Compound, Method, Remark, Result
dissociation of adsorbed Co(CH3C(O)CHC(CH2)O) into adsorbed Co and adsorbed CH3C(O)CHC(CH2)O on Al/Co-terminated CoAl(110), harmonic transition-state theory on rev-vdW-DF2, this method missed its lab check on barriers; the saddle has no imaginary mode on a rigid slab; the program warned about an electronic state, log10 of the forward rate constant in s⁻¹ at 200 °C 6.9; log10 of the forward rate constant in s⁻¹ at 300 °C 7.7; log10 of the forward rate constant in s⁻¹ at 400 °C 8.4
the reaction CH3NC(CH3)NCH* → CH3NC(CH3)NC* + H* on Rh(111), harmonic transition-state theory on rev-vdW-DF2, "this method missed its lab check on barriers; no saddle, as the path falls straight to the products", "log10 of the forward rate constant in s⁻¹ at 200 °C 8.0; log10 of the forward rate constant in s⁻¹ at 300 °C 8.9; log10 of the forward rate constant in s⁻¹ at 400 °C 9.6; log10 kb (s⁻¹ per site, unit coverages) at 300 °C 5.7"
elementary step cyclo[CH(SiI3)CHCHCHCH]* ⟶ cyclo[CH(SiI2)CHCHCHCH]* + I* on the Ru/Si-terminated (110) facet of RuSi in the CsCl structure, harmonic transition-state theory on rev-vdW-DF2, this method missed its lab check on barriers, "log10 of the forward rate constant in s⁻¹ at 200 °C 11.8; log10 of the forward rate constant in s⁻¹ at 300 °C 12.0; log10 of the forward rate constant in s⁻¹ at 400 °C 12.1; log10 kb (s⁻¹ per site, unit coverages) at 300 °C -5.9; log10 of the reaction probability per gas-surface collision at 300 °C 0.0"
decomposition of adsorbed SiBr2I2 to adsorbed SiBr2I and adsorbed I on the silicon-terminated (10-11) face of hexagonal MoSi2, harmonic transition-state theory on optB88-vdW//rev-vdW-DF2, "the same calculation in rev-vdW-DF2 missed its lab check on barriers; the surface itself rearranges; no saddle, as the path falls straight to the products", "log10 of the forward rate constant in s⁻¹ at 200 °C 11.3; log10 of the forward rate constant in s⁻¹ at 300 °C 11.6; log10 of the forward rate constant in s⁻¹ at 400 °C 11.8; log10 kb (s⁻¹ per site, unit coverages) at 300 °C -0.2; log10 of the reaction probability per gas-surface collision at 300 °C -0.1"